{"compound": "Cd4Te3Se", "space_group": "P-43m", "method": "mBJ", "electron effective mass [electron masses]": 0.15}
{"compound": "AlAs", "method": "GW (G₀W₀@LDA)", "calculated band gap [eV]": 1.9, "experiment": "band gap 2.16 eV (298 K)"}